First-principles data

In3Al2Sb5 (space group I-4m2) by DFT (PBEsol) => calculated energy gap 0.27 eV
LaFeSi3 (space group I4mm), (100) slab, 4.1 Å thick film by HSE06 hybrid DFT => calculated energy gap 0.00 eV